Calculated properties

| crystal | case | theory | remark | result |
|---|---|---|---|---|
| gas-phase dissociation PH2(vinyl) → PH2 + C2H3 | - | PBE0-D3(BJ)//ωB97X-D3(BJ) | not checked against measurements | bond strength (BDE, 0 K) 3.36 eV |
| Y,Ga-codoped m-ZrO2 (P21/c), 6.25% Y and 6.25% Ga per cation site, compensating V_O on 3.12% of O sites | zero pressure, one Zr28Y2Ga2O62 SQS | r2SCAN+rVV10 | - | Bader charge of Y (average) 2.24 e; Bader charge of Zr (average) 2.68 e; Bader charge of Ga (average) 2.00 e; Bader charge of O (average) -1.34 e |
| CH3NCH adsorbed on Co/Si-terminated CoSi(100) | - | optB88-vdW//rev-vdW-DF2 | the same calculation in rev-vdW-DF2 missed its lab check | formation energy referenced to gas-phase CH4, NH3 and H2 1.72 eV |
| 4H-SiC(0001), with one H on each top Si atom, after adsorbing 2.0 H per nm² | surface unit cell of 0.98 nm² | RPBE//r2SCAN+rVV10 | a rebuilt layer, which a real surface needn't reach; on the hexagonally stacked one of this polytype's two terraces; r2SCAN+rVV10 missed its lab check on level shifts | ΔV_vac relative to the unmodified surface, referenced to the bulk-like potential in the slab interior -0.07 eV |
| the gas-phase reaction ZrCl3(O2CH) → ZrHCl3 + CO2 | - | transition-state theory on PBE0-D3(BJ) | not checked against measurements; the saddle lies below the separated products | log10 of the first-order rate coefficient at the high-pressure limit, in s⁻¹, at 200 °C -5.7; log10 of the first-order rate coefficient at the high-pressure limit, in s⁻¹, at 300 °C -2.4; log10 of the first-order rate coefficient at the high-pressure limit, in s⁻¹, at 400 °C 0.0 |
| monoclinic HfO2(001) between Ti3AlC(001) electrodes | Al atom (bonded to 1 O at 1.90 Å and 7 Ti at 2.73 to 3.10 Å; in the electrode's outer plane) in a stack | r2SCAN ΔSCF | atoms' shifts narrowly missed their lab check; one small model of the interface; the stack's own moments are left out | BE(Al 2p) from the Fermi level after calibration against a single measured line 72.80 eV |
| amorphous-phase InGaZnO4 | O atom (bonded to 1 In and 3 Zn; 3.90 Å from the defect) at an O vacancy holding one H (charge +1; as H on metal; the missing O was bonded to 1 In, 1 Ga and 1 Zn; nearest metals Ga at 1.8 Å, Zn at 2.1 Å, In at 2.4 Å, Zn at 3.0 Å and Ga at 3.5 Å) | HSE06 on r2SCAN geometries | such values missed their lab check; a learned potential made the glass; includes a lasting rearrangement of the glass | ¹⁷O quadrupolar coupling constant C_Q 1.86 MHz |
| bare (110) face of tungsten | reaction Mo(PhEt)2 → C16H19Mo* + H* (by C-H scission; Mo(PhEt)2 = bis(ethylbenzene)molybdenum) at a full inhibitor layer of butylphosphonic acid (bound by BuPO3H2 → PC4H10O3* + ½ H2; 5.4 per nm²), less one molecule per cell,, 1.48 nm² periodic slab, gas held at 10 Pa | transition-state theory on rev-vdW-DF2//r2SCAN+rVV10 | not checked against measurements; an unconfirmed saddle; the reference layer relaxed to a lower form; with estimated vibrations | Arrhenius parameter Ea for the rate constant from the adsorbed state at 250 °C 2.26 eV; log10 of the rate constant from the adsorbed state in s⁻¹ at 250 °C -10.1; log10 of the back-reaction rate constant in s⁻¹ at 250 °C 9.2; log10 of the reaction probability at 250 °C -24.7 |
| gaseous AlCl(OH2) | name: aquachloroaluminium | B2GP-PLYP-D3(BJ)//ωB97X-D3(BJ) | not checked against measurements | vertical ionization energy 8.30 eV; adiabatic ionization potential 7.49 eV; adiabatic electron affinity (optimised anion fragmented but still loosely held together) 0.19 eV; vertical detachment energy (VDE) of the anion as a loosely bound fragment complex 0.63 eV |
| amorphous mixed oxide of indium, gallium and zinc in the atomic proportions 5:1:3 | O atom (bonded to 1 In and 2 Ga; 2.63 Å from the defect) at interstitial H (charge -1; as H on metal; nearest metals Zn at 1.7 Å, Ga at 1.7 Å, Zn at 2.8 Å, Zn at 2.9 Å and Ga at 3.1 Å) | HSE06 on r2SCAN geometries | such values missed their lab check; a learned potential made the glass; usually not the lowest form at this charge; includes a lasting rearrangement of the glass | ¹⁷O quadrupolar coupling constant C_Q 4.97 MHz |
| gaseous MoF | name: molybdenum monofluoride | CCSD(T)//ωB97X-D3(BJ) | not checked against measurements | vertical ionization energy 8.05 eV; adiabatic ionization potential 8.01 eV; EA_v 0.93 eV |
| Si-doped Σ9 (114)[1-10] symmetric tilt grain boundary in bcc Mo | 0.84 nm² per solute atom | r2SCAN | only its sign was checked against measurements | Rice-Wang change in work of separation per solute atom, solute at its most stable site on either fracture surface (negative if embrittling) -0.47 eV; ΔW_sep (solute at its lowest-energy fracture-surface site) -0.09 J m-2 |